An In atom (bonded to 6 O; 3.56 Å from the defect) at an O vacancy (charge +2; the missing O was bonded to 3 In and 1 Ga; nearest metals In at 2.2 Å, In at 2.3 Å, Ga at 2.4 Å, In at 2.5 Å and In at 3.3 Å) in amorphous phase of In-Ga-Zn-O with 2:1:1 cation stoichiometry was studied in r²SCAN (remark: such values missed their lab check, which had only other elements; a learned potential made the glass; the sign means little, as η is near 1), where its C_Q (e²qQ/h) of ¹¹⁵In equals 223 MHz and its quadrupole asymmetry parameter η equals 0.94.

the gas-phase protolysis YCp3 + CH3OH → Y(CH3O)Cp2 + CpH was studied in ωB97M-V//ωB97X-D3(BJ) (remark: this method missed its lab check on transition metals' reaction enthalpies), where its Δ$_r$H(298 K) equals 17.3 kJ/mol, its Gibbs free energy of the products relative to the reactants at 100 °C and 1 bar equals -4.4 kJ/mol, its Gibbs free energy of the products relative to the reactants at 200 °C and 1 bar equals -9.2 kJ/mol, its Gibbs free energy of the products relative to the reactants at 300 °C and 1 bar equals -13.8 kJ/mol and its Gibbs free energy of the products relative to the reactants at 400 °C and 1 bar equals -18.2 kJ/mol.